Computed values

| formula | symmetry | functional | result |
|---|---|---|---|
| C$_{10}$H$_{17}$N$_{3}$O$_{6}$ | P-1 | r2SCAN+rVV10 shifted to the HSE06 gap | n$_{∞}$ 1.77; high-frequency dielectric constant 3.12; refractive index at a wavelength of 589 nm 2.11; Δn (long-wavelength limit) 0.392; 589 nm birefringence 1.252; direct absorption onset at α = 1 μm⁻¹ 1.97 eV |
| SmPtGe | Pnma | r2SCAN | nearest-neighbour Pt–Ge distance 2.56 Å; nearest-neighbour Sm–Pt distance 3.05 Å |
| K2Cr(CO3)(PO4) | P21/m | r2SCAN+U | largest sphere-integrated spin magnetic moment 2.46 μB |
| TiV2B | Cmcm | r2SCAN | C44 16.7 GPa; C55 114 GPa; C66 89.7 GPa |
| Ba$_{2}$CuAu$_{6}$Ge | R-3m | r2SCAN | interband ε$_{2}$ at 3 eV 7.6; interband ε$_{2}$ at 5 eV 5.0 |
| Y$_{3}$Ni$_{2}$Al$_{9}$ | Immm | r2SCAN | avg. Bader vol. (Y) 16.0 Å3; avg. Bader vol. (Ni) 23.0 Å3; avg. Bader vol. (Al) 17.5 Å3 |
| PrCd$_{3}$P$_{3}$ | P6$_{3}$/mmc | r2SCAN | electron band mass 0.56 mₑ |
| RuAl$_{3}$ | P4$_{2}$/mnm | r2SCAN | electron DOS effective mass 1.2 mₑ; effective density of states in the conduction band at room temperature 3.3e+19 cm⁻³; ΔE to next CB 0.04 eV; hole effective mass m$_{h}$* 0.52 mₑ; hole DOS effective mass 1.4 mₑ; effective density of states for holes at room temperature 4e+19 cm⁻³ |